Computed values

With r²SCAN + Boltzmann transport with a constant mean free path, we obtain for Ni4Au2Si7 in C2/m, #12 (crystal structure from r²SCAN, cell edges b, c, a in order of increasing length) (remark: not checked against measurements) a transverse orbital magnetoresistance Δρ/ρ (averaged over three axes, with field times mean free path at 100 T nm) of 1.6 %, a transverse orbital magnetoresistance Δρ/ρ (averaged over three axes, with field times mean free path at 1000 T nm) of 40 %, a longitudinal orbital magnetoresistance Δρ/ρ (averaged over three axes, with field times mean free path at 100 T nm) of 0.85 % and a longitudinal orbital magnetoresistance Δρ/ρ (averaged over three axes, with field times mean free path at 1000 T nm) of 18 %.